First-principles data

r2SCAN run on orthorhombic Ag8Ru8O27 [#21] finished: highest magnetic moment on any atom = 1.14 Bohr magnetons, μ_0M_s = 0.00 T, unsigned degree of spin polarisation at EF = 0.00 %, E(lowest non-FM order) − E(FM) = -25 meV per magnetic atom
r2SCAN+D4 run on Hf2Te3 [P3m1] finished: highest magnetic moment on any atom = 0.07 Bohr magnetons, μ_0M_s = 0.02 T, unsigned degree of spin polarisation at EF = 26 %
r2SCAN run on monoclinic Ca8Ge11OsO32 [#12] (remark: the magnetic order is undecided) finished: highest magnetic moment on any atom = 0.99 Bohr magnetons, μ_0M_s = 0.00 T, E(lowest non-FM order) − E(FM) = 0.0 meV per magnetic atom
r2SCAN+U run on trigonal FeGa(AsO4)2 [#154] (remark: the magnetic order is undecided) finished: highest magnetic moment on any atom = 3.84 Bohr magnetons, μ_0M_s = 0.11 T, E(lowest non-FM order) − E(FM) = 0.0 meV per magnetic atom